Calculated properties

Formula; Space group; System; Functional; Remark; Result
V2N (divanadium nitride); P-31m; In diffusing by the vacancy mechanism, on the V sublattice, in a pair with one V vacancy; DFT-r2SCAN; this method missed its lab check; diffusion activation energy at constant vacancy concentration 2.21 eV
amorphous In-Ga-Zn-O (In:Ga:Zn = 1:4:1); -; O vacancy holding two H (charge +2); DFT-r2SCAN; "not checked against measurements; a learned potential made the glass; without the cell's charged background, about 0.2 eV higher per unit of positive charge; with the core hole its sign may differ; some sites aren't minima in HSE06; some sites include a lasting rearrangement of the glass"; "initial-state O 1s BE shift (avg. over non-OH O within 4 Å of the defect vs. same atoms without it, avg. of 9 sites) 0.17 eV; initial-state O 1s ⟨EB(with defect) − EB(without defect)⟩ over the same non-OH O atoms within 4 Å of the defect (minimum of 9 sites) 0.07 eV; initial-state O 1s binding energy shift (averaged over non-hydroxyl O within 4 Å of the defect, relative to the same atoms in the defect-free structure, maximum of 9 sites) 0.26 eV"
vacuum-separated Hf0.5Zr0.5O2 (011) slab containing 8 cation planes and constructed from the non-centrosymmetric orthorhombic structure (space group Pca2_1); -; polar axis along c, alternating Hf and Zr planes, clean surfaces; HSE06 on r²SCAN+rVV10 geometries; "this method missed its lab check; it may have no barrier to the lower form; only metastable; the k-mesh can miss a band edge"; "bulk-referenced ionization potential of the positively polarized surface 6.01 eV; ionisation potential from the bulk valence band maximum at the negatively polarised face 7.87 eV"
amorphous In-Ga-Zn-O (In:Ga:Zn = 10:1:1); -; "In atom (bonded to 6 O; 3.95 Å from the defect) at an O vacancy holding two H (charge 0; as two H on metals; the missing O was bonded to 2 In and 1 Ga; nearest metals In at 1.8 Å, In at 2.1 Å, Ga at 2.9 Å, In at 3.2 Å and In at 3.5 Å)"; DFT-r2SCAN; "such values missed their lab check, which had only other elements; a learned potential made the glass"; "¹¹⁵In NMR quadrupolar coupling parameter C_Q -166 MHz; asymmetry ηQ of the quadrupole coupling tensor 0.43"
pristine (010) facet of Pnma NiSi (smallest lattice constant b); -; Cl atom (bonded to W) of intact adsorbed WCl5, surface concentration Γ = 0.89 nm⁻²; PBEsol ΔSCF on r²SCAN+rVV10 geometries; "not checked against measurements; the thin slab distorts; the surface is metastable, as it has a lower form; at best metastable, as a reacted form is lower; a charge-transfer final state, so the main line may lie higher"; BE(Cl 2p3/2) + Φ(adsorbate-free surface) − BE(Cl 2p3/2, Cl bonded to H in HCl gas) -4.80 eV
dissociation of adsorbed HCOOH into adsorbed CHOH and O on Mo(321) with 1.2 preadsorbed ethylbenzene molecules per nm²; -; 1.67 nm² cell, PhEt: ethylbenzene; harmonic transition-state theory on r²SCAN+rVV10//rev-vdW-DF2; "the same calculation in rev-vdW-DF2 missed its lab check on clean surfaces' barriers; any barrier to entering the layer is left out"; base-10 logarithm of the reaction probability per incident gas molecule at 300 °C, if not blocked by the layer 0.0
beta-trisilicon tetranitride; P6_3/m; O(N)–V(N) center, on N bonded to 3 Si at 1.73 Å on average and N bonded to 3 Si at 1.74 Å on average, magnetization 1 μB per cell at charge -1 and 0 μB per cell at charge -2; DD-r²SCAN; -; "E(-/2-) - E_VBM 4.88 eV; E_CBM - E(-/2-) 2.07 eV"
wurtzite GaN; P63mc; Al on Ga's site next to Sn on Ga's site, charge +1, atom: N with 1 Al at 1.91 Å, 2 Ga at 1.98 Å and 1 Sn at 2.05 Å, 1.9 Å from the defect; r²SCAN ΔSCF; such values missed their lab check; "N 1s XPS chemical shift relative to the defect-free host 0.68 eV; initial-state component of the nitrogen 1s XPS chemical shift, referenced to the defect-free host 0.64 eV; final-state contribution to the N 1s core-level shift relative to the perfect crystal 0.04 eV"
c-boron nitride; -; Be(B)–H(i) center, charge -1, spin 1/2, about C3v symmetry, nucleus: N with 4 B at 1.55 to 1.59 Å, 1.89 Å from the atom with the most spin, mean of 3 alike; DD-PBE0 on HSE06 geometries; this charge is never the stable one; "isotropic hyperfine parameter A_iso of ¹⁴N 19.7 MHz; axial part b of the ¹⁴N hyperfine interaction (A∥ = a_iso + 2b) 2.22 MHz; ¹⁴N nuclear quadrupole coupling constant 0.11 MHz; atomic spin population (Voronoi partitioning) 0.039 electrons"
tetragonal (P42/nmc) ZrO2 with S on 3.12% of the anion sites; -; stress-free, Zr32O62S2 cell; r²SCAN+rVV10; "this method missed its lab check; the tetragonal cell is distorted, and is tetragonal only on average"; ΔE vs. Pca2_1 38.6 meV per formula unit
AlN (aluminium nitride); -; Hf(Al)–Li(Al) center, charge 0, spin 1/2, about C1 symmetry, nucleus: N with 4 Al at 1.88 to 1.90 Å, 2.89 Å from the atom with the most spin; r²SCAN on HSE06 geometries; -; "¹⁴N nuclear quadrupole coupling constant 0.17 MHz; atomic spin population (Voronoi partitioning) 0.054 electrons"
distorted form of the adsorbate-free c-TaN(100) surface; -; "C atom (bonded to 2 H and 2 C; 2.7 Å above the adsorbate-free surface's top heavy atom) of intact adsorbed BuSH, surface concentration Γ = 0.65 nm⁻²"; r²SCAN ΔSCF on r²SCAN+rVV10 geometries; "not checked against measurements; the thin slab distorts; the surface is metastable, as it has a lower form; the slab is probably too thin, so it may be 0.4 eV off; the hole is probably overscreened in this small cell"; "core-level C 1s binding-energy shift (relative to C bonded to 2 H and 2 C in gaseous BuSH, 1.52 and 1.53 Å from its heavy neighbours, after adding the adsorbate-free surface's work function) -1.24 eV; final-state (screening) part of the C 1s shift (relative to C bonded to 2 H and 2 C in gaseous BuSH, 1.52 and 1.53 Å from its heavy neighbours, after adding the adsorbate-free surface's work function) -2.38 eV"
initially bare RuAl(110), after adsorbing 16.0 Cl per nm²; -; removal of one surface atom as RuCl4(g), 1.00 nm² cell; RPBE//r²SCAN+rVV10; "not checked against measurements; a rebuilt layer, which a real surface needn't reach; an upper bound; r2SCAN+rVV10's magnetism here may be an artefact"; removal energy at the easiest site found, with any ligands taken from the surface 4.04 eV
non-crystalline Ga-Zn oxide of metal composition Ga:Zn = 5:1; -; "O atom (bonded to 3 Ga; 2.59 Å from the defect) at an O vacancy holding two H (charge 0; as two H on metals; the missing O was bonded to 2 Ga and 1 Zn; nearest metals Ga at 1.7 Å, Ga at 1.9 Å, Zn at 2.0 Å, Ga at 3.0 Å and Ga at 3.2 Å)"; DFT-r2SCAN; "such values missed their lab check; a learned potential made the glass"; "NQCC C_Q for ¹⁷O 6.29 MHz; asymmetry ηQ of the quadrupole coupling tensor 0.28"
deposition of TiSi(s) from TiCl4(g) and 3 SiH3N(CH3)2(g), releasing 3 CH3NCH2(g), 2 SiCl2(g) and 6 H2(g); -; -; optB88-vdW//rev-vdW-DF2; this method missed its lab check, putting depositions too far uphill; "ΔE_elec of reaction 7.39 eV; ΔG_rxn (200 °C, each gas at 1 bar) 2.30 eV; ΔG_rxn (300 °C, each gas at 1 bar) 1.40 eV; ΔG_rxn (400 °C, each gas at 1 bar) 0.50 eV"
GaP (gallium monophosphide); -; Si(Ga)–V(Ga) center, charge +1, spin 3/2, about Cs symmetry, nucleus: P with 1 Si at 2.26 Å and 2 Ga at 2.40 Å, 3.87 Å from the atom with the most spin; DD-PBE0 on HSE06 geometries; "the ground state is unsure; the isotropic part lacks core polarization"; "isotropic component of the phosphorus-31 hyperfine tensor 167 MHz; ³¹P dipolar HFC A_dip (A∥ = A_iso + 2A_dip) 28.8 MHz"